compound	space group	case	method	remark	surface energy [J/m²]	experiment
La3FeGa3Ge2 (lanthanum iron gallium germanide)	P-62m	(10-10) surface, 6.2 Å film	r²SCAN	-	0.99	-
intermetallic UPdSn(10-10) surface	P63/mmc	17.0 Å film	PBEsol	-	1.39	-
intermetallic Mg3HfPd4(110) surface	P4/mmm	6.9 Å film	WC	doubtful: it includes the strain energy of another functional's geometry	1.43	-
Rb2TaF2Br4	C2/m	(110) surface, 17.8 Å film	PBEsol	-	0.06	-
intermetallic MgScCu2(110) surface	Fm-3m	6.7 Å film	optB88-vdW	doubtful: it includes the strain energy of another functional's geometry	1.52	-
intermetallic AuZn(001) surface	P213	5.0 Å film	r2SCAN+SOC	-	0.79	-
intermetallic AgIn5(010) surface	Cmmm	6.5 Å film	r2SCAN+D3(BJ)	-	0.55	-
intermetallic Y2Fe3Al(10-10) surface	P63/mmc	13.4 Å film	LDA	doubtful: it includes the strain energy of another functional's geometry	1.83	-
intermetallic V11Ir(001) surface	Immm	18.7 Å film	HSE06	doubtful: it includes the strain energy of another functional's geometry	2.98	-
intermetallic PtPd3Cu3(10-11) surface	R-3	11.0 Å film	r²SCAN	-	1.84	-
CaTi2N3	Immm	(010) surface, 8.3 Å film	PET-OMat-S (machine-learned potential)	-	1.10	-
Fe3Co2Ni	P3m1	(11-20) surface, 6.1 Å film	MEAM (force field)	not the ground state	2.22	-
intermetallic TiPd4(001) surface	I4/m	3.8 Å film	r²SCAN	-	1.78	-
intermetallic Nb4Pt(100) surface	Fmmm	6.9 Å film	mBEEF	doubtful: it includes the strain energy of another functional's geometry	2.55	-
Gd2S3-type Sc2O3(100) surface	Pnma	5.6 Å film	HISS	doubtful: it includes the strain energy of another functional's geometry	0.84	-
V2CoNi2Si4	P3m1	(11-20) surface, 7.5 Å film	BLYP	doubtful: it includes the strain energy of another functional's geometry	1.23	-
WMo4Ge10	Fmmm	(001) surface, 11.7 Å film	SevenNet-l3i5 (machine-learned potential)	-	1.17	-
Ni(111) surface	-	14.0 Å film	r²SCAN	doubtful: it includes the strain energy of another functional's geometry	2.12	Ni (Fm-3m): mean surface energy = 1.82 J/m²
BaRh2Si2 (barium rhodium silicide)	P21/c	(010) surface, 6.6 Å film	PBEsol	-	1.40	-
Bi3AsSe3(010) surface	P21/m	8.4 Å film	PBEsol	-	0.34	-
intermetallic NiFe(101) surface	I41/amd	12.5 Å film	BEEF-vdW	doubtful: it includes the strain energy of another functional's geometry	2.41	-
Ag2AlBO4(100) surface	I-4	9.6 Å film	HSE06	-	1.29	-
Rb2CuAuCl2Br4(100) surface	I4/mmm	11.1 Å film	PBEsol	-	0.13	-
Ta3Te4 (tantalum telluride)	P63/m	(0001) surface, 7.1 Å film	r²SCAN	-	0.79	-